Simulation summary

crystal & space group & case & functional & result \\
\hline
ordered Ta0.4Nb0.6C & R-3m & +1% biaxial strain in the (0001) plane & LAK & DOS near EF (about ±0.2 eV) 0.361 states/eV per atom \\
TiW2AlCo8 & P3m1 & - & SevenNet-l3i5 (machine-learned potential) & bulk modulus 211 GPa \\